DFT results

r2SCAN+rVV10 run on Ru(0001) (clean surface), reaction [C6H13S]* + RuO4 → [C6H13S]ORuO3* at a full inhibitor layer of hexanethiol (bound by HexSH → C6H13S* + ½ H2; 5.7 per nm²), 1.57 nm² supercell (remark: not checked against measurements; the top may be a constrained point on the way into the layer) finished: transition-state energy (relative to the separated reactants) = -0.49 eV
optB88-vdW//r2SCAN+rVV10 run on amorphous SiO₂ surface with an OH density of 4.1 nm⁻², reaction O-H* + HfCpCl3 → O-HfCl3* + CpH (HfCpCl3 = trichloro(cyclopentadienyl)hafnium) at a full inhibitor layer of acetic acid (bound by AcOH + OH* → C2H3O2* + H2O; 3.4 per nm²), less one molecule per cell,, 1.45 nm² supercell (remark: not checked against measurements; one patch of a glass that a learned potential made; the slab has a lower form) finished: transition-state energy (relative to the separated reactants) = 0.27 eV, activation barrier (from the adsorbed state) = 1.29 eV, shift of the transition-state energy by the inhibitor (inhibited less uninhibited surface, each at its best site) = 0.36 eV, reaction energy (from the separated reactants to the adsorbed products) = -1.20 eV, reaction energy (from the separated reactants to the separated products) = -0.79 eV
HSE06-D3(BJ)//r2SCAN+rVV10 run on amorphous HfO2 with 6.7 OH per nm², reaction O-H* + Hf(MeCp)2Me(OMe) → O-Hf(MeCp)2(OMe)* + CH4 (Hf(MeCp)2Me(OMe) = methoxo(methyl)bis(methylcyclopentadienyl)hafnium) at a full inhibitor layer of butanethiol (bound by BuSH + OH* → C4H9S* + H2O; 3.3 per nm²), less one molecule per cell,, 1.19 nm² cell (remark: not checked against measurements; one patch of a glass that a learned potential made) finished: transition-state energy (relative to the separated reactants) = -0.41 eV, activation barrier (from the adsorbed state) = 0.60 eV, shift of the transition-state energy by the inhibitor (inhibited less uninhibited surface, each at its best site) = 0.25 eV, reaction energy (from the separated reactants to the adsorbed products) = -2.57 eV, reaction energy (from the separated reactants to the separated products) = -2.50 eV
r2SCAN+rVV10 run on a-Si₃N₄ with an areal density of 4.3 per nm² for NH₂ and 4.3 per nm² for NH, reaction N-H* + Mo(NMe2)4 → N-Mo(NMe2)3* + HNMe2 (Mo(NMe2)4 = tetrakis(dimethylamido)molybdenum) at a full inhibitor layer of acetylacetone (enol) (bound by Hacac + NH2* → C5H7O2* + NH3; 3.4 per nm²), 1.16 nm² supercell (remark: not checked against measurements; from a constrained structure, not a true saddle; its edge-sharing tetrahedra may be unusually reactive; its electronic state is in doubt; one patch of a glass that a learned potential made; the slab has a lower form) finished: transition-state energy (relative to the separated reactants) = 6.25 eV, activation barrier (from the adsorbed state) = 7.19 eV, shift of the transition-state energy by the inhibitor (inhibited less uninhibited surface, each at its best site) = 6.37 eV
r2SCAN+rVV10 run on W(110) (clean surface), reaction MoO2Cl2 → MoO2Cl* + Cl* at a full inhibitor layer of acetylacetone (enol) (bound by Hacac → C5H7O2* + ½ H2; 2.7 per nm²), 1.48 nm² supercell (remark: not checked against measurements; the top may be a constrained point on the way into the layer) finished: transition-state energy (relative to the separated reactants) = 0.02 eV
rev-vdW-DF2//r2SCAN+rVV10 run on bare TiN(100), reaction RuO4 → RuO3* + O* at a full inhibitor layer of acetylacetone (enol) (bound by Hacac → C5H7O2* + ½ H2; 3.4 per nm²), less one molecule per cell,, 1.78 nm² cell (remark: not checked against measurements; from a constrained structure, not a true saddle; its electronic state is in doubt; other bonds change too) finished: transition-state energy (relative to the separated reactants) = -5.54 eV, shift of the transition-state energy by the inhibitor (inhibited less uninhibited surface, each at its best site) = 0.08 eV
HSE06-D3(BJ)//r2SCAN+rVV10 run on amorphous Al₂O₃ surface with an OH density of 7.2 nm⁻², reaction O-H* + MoCl5 → O-MoCl4* + HCl at a full inhibitor layer of aniline (bound by aniline + OH* → C6H6N* + H2O; 4.5 per nm²), less one molecule per cell,, 1.11 nm² supercell (remark: not checked against measurements; a surface atom is drawn up, over an unknown barrier; an unconfirmed saddle; one patch of a glass that a learned potential made; the slab has a lower form) finished: transition-state energy (relative to the separated reactants) = 1.01 eV, activation barrier (from the adsorbed state) = 1.75 eV, shift of the transition-state energy by the inhibitor (inhibited less uninhibited surface, each at its best site) = 2.46 eV
r2SCAN+rVV10 run on Cu(111) (clean surface), reaction [CHO2]* + Hf(NMe2)4 → NMe2* + [CHO2]Hf(NMe2)3* (Hf(NMe2)4 = tetrakis(dimethylamido)hafnium) at a full inhibitor layer of HCOOH (bound by HCOOH → CHO2* + ½ H2; 6.7 per nm²), 1.48 nm² supercell (remark: not checked against measurements; from a constrained structure, not a true saddle) finished: transition-state energy (relative to the separated reactants) = 0.19 eV, activation barrier (from the adsorbed state) = 1.09 eV